First-principles data

Formula & Space group & Theory & Result \\
\hline
Ba$_3$Ge$_2$O$_4$Te$_3$ & R3m & r²SCAN with independent particles and HSE06's gap & IPA optical dielectric constant 4.56; spread in the absorption edge across light polarizations 0.39 eV; maximum theoretical power conversion efficiency (PCE) of a solar absorber layer 500 nm thick 16.2 %; optical absorption coefficient α at 589 nm 0.00 per μm \\
Sr$_2$TiO$_3$(TeO$_3$) & R3 & r²SCAN with independent particles and HSE06's gap & IPA optical dielectric constant 4.44; Abbe number 20.0; spread in the absorption edge across light polarizations 0.02 eV; maximum theoretical power conversion efficiency (PCE) of a solar absorber layer 500 nm thick 0.0 %; optical absorption coefficient α at 589 nm 0.00 per μm \\